Task: estimate the r2SCAN+rVV10 result for NaCl-type lutetium bismuthide.
Answer: ΔH_f -0.93 eV per atom

Task: estimate the GGA-PBEsol result for CsIr2As2 (I4/mmm).
Answer: ΔH_f -0.45 eV per atom

Task: estimate the r2SCAN+rVV10 result for triclinic RbAlGe2Te6 (P1, no. 1).
Answer: ΔH_f -0.42 eV per atom

Task: estimate the HSE06+D3 result for monoclinic Sr3Pb5TeBr14 (Cm, no. 8).
Answer: ΔH_f -1.48 eV per atom

Task: estimate the r²SCAN result for CaZnOSe (P63mc).
Answer: ΔH_f -2.01 eV per atom

Task: estimate the r²SCAN result for Zn2GeS4 (I-4).
Answer: ΔH_f -0.71 eV per atom

Task: estimate the r2SCAN+rVV10 result for tetragonal ThNb2Si2C (P4/mmm, no. 123).
Answer: ΔH_f -0.69 eV per atom

Q: What does r2SCANh give for orthorhombic In3AsSe3 (Pmm2, no. 25)?
A: The ΔH_f is -0.63 eV per atom.

Task: estimate the r²SCAN result for CaGa2Se2S2 (Cccm).
Answer: ΔH_f -1.22 eV per atom

Q: What does r2SCAN+rVV10 give for TiNbCu (I4mm)?
A: The ΔH_f is -0.01 eV per atom.

Q: What does r²SCAN give for rhombohedral HoCuGeCl6 (R3, no. 146)?
A: The ΔH_f is -1.55 eV per atom.

Q: What does DFT-LDA give for cubic calcium zinc hydride (Ca2ZnH6) (Fm-3m, no. 225)?
A: The ΔH_f is -0.49 eV per atom.

Task: estimate the r2SCAN+rVV10 result for LuAuTe2 (P-421m).
Answer: ΔH_f -0.93 eV per atom

Q: What does r2SCAN+rVV10 give for monoclinic NbBr2Cl3 (C2/m, no. 12)?
A: The ΔH_f is -1.35 eV per atom.

Q: What does r2SCAN+rVV10 give for orthorhombic HfZrIr intermetallic (Fmmm, no. 69)?
A: The ΔH_f is -0.73 eV per atom.

Task: estimate the r²SCAN result for LaCuO3 (Pnma).
Answer: ΔH_f -2.16 eV per atom